compound, space group, functional, remark, result, lab value
Ge2Si7Sn3, #8, GGA-PBEsol, -, shear modulus (Hill average) 37.54 GPa; Young's modulus (Hill average) 95.58 GPa; Poisson's ratio (Hill average) 0.273; Vickers hardness (empirical estimate) 5.669 GPa, -
Ca6S3SeTe2, #5, PET-OMat-S (machine-learned potential), -, shear modulus (Hill average) 30.51 GPa; Young's modulus (Hill average) 75.18 GPa; highest zone-centre vibration of the computed cell 252.7 cm⁻¹; energy of mixing from Ca6SeTe5 and Ca6SeS5 in the C2/m structure 43.41 meV/atom; Poisson's ratio (Hill average) 0.232; longitudinal speed of sound in a polycrystal 5.044 km/s, -
Br3Ca4ClF2H2, #42, SevenNet-0+D3(BJ) (machine-learned potential), doubtful: it relaxed to a cell whose proportions differ from the given one's by over 8%, shear modulus (Hill average) 17.80 GPa; Young's modulus (Hill average) 45.50 GPa; highest zone-centre vibration of the computed cell 1084 cm⁻¹; energy of mixing from Ca2HFBr2 and Ca2HFCl2 in the P-4m2 structure 6.912 meV/atom; Poisson's ratio (Hill average) 0.278, -
Ge2V3W3, #155, PET-OMat-S (machine-learned potential), -, shear modulus (Hill average) 109.5 GPa; Young's modulus (Hill average) 281.1 GPa; elastic constant C11 357.5 GPa; elastic constant C12 141.1 GPa; elastic constant C13 149.6 GPa; elastic constant C33 349.2 GPa, -
CaMg2Zn9, #12, PET-MAD-S 1.6 (machine-learned potential), -, shear modulus (Hill average) 34.11 GPa; Young's modulus (Hill average) 86.96 GPa; Poisson's ratio (Hill average) 0.275; longitudinal speed of sound in a polycrystal 4.393 km/s; transverse speed of sound in a polycrystal 2.449 km/s; elastic Debye temperature 319.1 K, -
Ni5Zn2As, I4/mmm, PET-OMat-S (machine-learned potential), -, shear modulus (Hill average) 60.17 GPa; Young's modulus (Hill average) 160.6 GPa; elastic constant C11 218.6 GPa; elastic constant C12 123.1 GPa; elastic constant C13 140.4 GPa; elastic constant C33 214.1 GPa, -
Ca5O6Sr, #12, SevenNet-l3i5+D3(BJ) (machine-learned potential), -, shear modulus (Hill average) 68.42 GPa; Young's modulus (Hill average) 168.6 GPa; Poisson's ratio (Hill average) 0.232; longitudinal speed of sound in a polycrystal 7.270 km/s; transverse speed of sound in a polycrystal 4.296 km/s; elastic Debye temperature 583.3 K, -
Ni2Si, P-62m, MACE-MPA-0 (machine-learned potential), -, shear modulus (Hill average) 75.14 GPa; Young's modulus (Hill average) 199.7 GPa; elastic constant C11 311.8 GPa; elastic constant C12 165.5 GPa; elastic constant C13 160.4 GPa; elastic constant C33 204.6 GPa, Ni2Si (Pnma): Young's modulus = 160.88 GPa